First-principles data

When cleavage along a (100) plane doped with Pb at Mo sites in cubic molybdenum (space group #229) (lead sheet concentration 2.52/nm², equivalent to 1 in every 4 primitive planar cells, neutral supercell, split at an interlayer distance of 1.58 Å) is calculated with r²SCAN+rVV10 on r²SCAN geometries (remark: not checked against measurements; r2SCAN probably overstates the clean faces' magnetism), the change in work of separation per Pb solute atom vs. the undoped crystal, without surface relaxation is -3.69 eV, the rigid-block cohesive strength estimated at the separation of maximum traction in r2SCAN is 36.5 GPa and the relative change in cohesive strength vs. the pure crystal (estimated at the r2SCAN peak-stress separation) is -18.1 %.